When Sc3Pb2N2 (R-3m) is calculated with r2SCAN+rVV10, the maximum local magnetic moment is 0.07 μB, the magnetisation μ0M is 0.06 T and the modulus of the electron spin polarization P(EF) is 13 %.
We ran r2SCAN on a (001)-oriented surface of NiCaGe (P4/nmm) (non-spin-polarized) and found that its specific surface energy is 0.5 J/m^2.
When Mg7Ru2O9 (P-31m) is calculated with HSE06, the calculated bandgap energy is 2.9 eV.
When MoWO6 (P-1) is calculated with r2SCAN+rVV10, the shear modulus μ is 52 GPa and the Young's modulus (Y) is 111 GPa.
We ran an optimally tuned hybrid (PBE-based, with a spin-orbit correction) on KSr3Pb3Cl13 (R3) and found that its calculated energy difference ΔEg between the smallest direct and fundamental band gaps using the optimally tuned (OT) hybrid is 0.01 eV.
We ran r2SCAN+rVV10 on SnGe8As (P-3m1) and found that its ΔEf is 0.0 eV/atom.
When the (001) surface of Co2NiSn3 (Cmmm) is calculated with r2SCAN, the meta-GGA (r2SCAN) adsorption energy for *H is -0.76 eV.
When SnAl5Mn4 (P4/nmm) is calculated with r2SCAN, the mean surface energy of the equilibrium morphology is 0.68 J/m^2, the proportion of the equilibrium particle surface occupied by the dominant facet type is 68 %, the equilibrium morphology flatness is 4.19, the equilibrium crystal shape (ECS) elongation is 1, the Wulff shape sphericity Ψ is 0.67 and the E_form (5 nm NP) is -0.094 eV/atom.
When a (100)-oriented surface of Cu2BiSbSe2S2 (Pmn21) is calculated with r2SCAN+D4, the VBM depth below vacuum is 5.0 eV.
We ran r2SCAN+rVV10 on Ga5Y4Ba (Cmcm) and found that its surface energy γ of the lowest-energy face in its most stable termination is 0.16 J/m^2 and its work function of the most stable termination of the lowest-energy surface is 2.11 eV.
When Nb2Hf4KN9 (C2/m) is calculated with r2SCAN, the calculated smallest valence-to-conduction band separation at the same k-point is 2.80 eV.
We ran r2SCAN on caesium phosphate (Cs3PO4) (P213) and found that its magnetic moment per atom is 0.0 μ_B/atom.